Calculations on FeAs2O in Pmc21 with r2SCAN+rVV10 yield a magnetic moment of 0.00 μB/atom.
Calculations on HfFe2B2 in I4/mmm with r2SCAN yield a magnetic moment of 0.79 μB/atom.